Simulation summary

We ran vdW-DF2 on trigonal WSnS<sub>2</sub>Se<sub>2</sub> in P-3m1 and found that its elastic constant C33 is 35.36 GPa, its elastic constant C44 is 10.20 GPa and its Poisson's ratio (Hill average) is 0.267.
When tetragonal CaIrAl<sub>4</sub>Si<sub>2</sub> in P4/mmm is calculated with DFT (PBEsol), the elastic constant C33 is 175.8 GPa, the elastic constant C44 is 58.16 GPa, the Poisson's ratio (Hill average) is 0.275, the longitudinal speed of sound in a polycrystal is 6.061 km/s, the transverse speed of sound in a polycrystal is 3.375 km/s and the elastic Debye temperature is 428.6 K.
When rhombohedral CaMgS<sub>2</sub> in R-3m is calculated with DFT (r2SCAN), the elastic constant C33 is 132.2 GPa, the elastic constant C44 is 47.83 GPa, the Poisson's ratio (Hill average) is 0.233, the longitudinal speed of sound in a polycrystal is 7.038 km/s, the transverse speed of sound in a polycrystal is 4.152 km/s and the elastic Debye temperature is 502.5 K.
When hexagonal Lu<sub>2</sub>NS in P6<sub>3</sub>/mmc is calculated with DFT (PBEsol), the elastic constant C33 is 279.3 GPa, the elastic constant C44 is 116.9 GPa, the Poisson's ratio (Hill average) is 0.208, the longitudinal speed of sound in a polycrystal is 5.163 km/s, the transverse speed of sound in a polycrystal is 3.134 km/s and the elastic Debye temperature is 410.8 K.
When hexagonal Cd<sub>2</sub>Cu<sub>2</sub>SiGe in P-6m2 is calculated with DFT (r2SCAN) (remark: doubtful: it relaxed to a cell whose proportions differ from the given one's by over 8%), the elastic constant C33 is 63.23 GPa, the elastic constant C44 is 0.96 GPa and the Poisson's ratio (Hill average) is 0.444.
When trigonal HfNb<sub>3</sub>Ga<sub>2</sub>N<sub>2</sub> in P3m1 is calculated with DFT (PBEsol), the elastic constant C33 is 276.2 GPa, the elastic constant C44 is 133.5 GPa, the Poisson's ratio (Hill average) is 0.284, the longitudinal speed of sound in a polycrystal is 5.755 km/s, the transverse speed of sound in a polycrystal is 3.159 km/s and the elastic Debye temperature is 432.9 K.
We ran DFT (r2SCAN) on AgBiF4 in P4/mmm and found that its elastic constant C33 is 106.0 GPa, its elastic constant C44 is 17.87 GPa, its Poisson's ratio (Hill average) is 0.355, its longitudinal speed of sound in a polycrystal is 4.053 km/s, its transverse speed of sound in a polycrystal is 1.924 km/s and its elastic Debye temperature is 260.3 K.
When tetragonal AgZn<sub>2</sub>AlS<sub>4</sub> in I-42m is calculated with DFT (PBEsol), the elastic constant C33 is 99.55 GPa, the elastic constant C44 is 38.24 GPa, the Poisson's ratio (Hill average) is 0.338, the longitudinal speed of sound in a polycrystal is 5.288 km/s, the transverse speed of sound in a polycrystal is 2.616 km/s and the elastic Debye temperature is 322.4 K.